First-principles data

Within PET-OMAD-S (machine-learned potential), Al(Si) in V2LaSi2C [P4/mmm] (1 out of 8) is found to have a substitution energy E_sub of 0.87 eV. P(As) (3-fold site) in NiMoAs [P-62m] (1 out of 9) was studied in LDA (remark: doubtful: it includes the strain energy of another functional's geometry), where its substitution energy E_sub equals -1.08 eV. Hf(Nb) in NbLiO3 [Pm] (1 out of 6) was studied in PET-OMat-S (machine-learned potential), where its substitution energy E_sub equals -0.51 eV. Within PET-OMat-S (machine-learned potential), Si substituting for Al (site 2 of 3) in InAl3P4 [Pm] (1 in 12) is found to have a substitution energy E_sub of 1.18 eV. Be(Sn) in 4H-SnS2 (1 out of 8) was studied in rVV10, where its substitution energy E_sub equals 0.40 eV. Cu substituting for Ag in Y5Rh2Ag [Fmmm] (1 in 4) was studied in PET-OMat-S (machine-learned potential), where its substitution energy E_sub equals 0.48 eV. Ca substituting for Mg in MgZr9In2 [P4/mmm] (1 in 4) was studied in HSE, where its substitution energy E_sub equals 1.82 eV. Re(Mn) in MnRbO4 [Pnma] (1 out of 4) was studied in GGA-PBEsol, where its substitution energy E_sub equals -1.88 eV.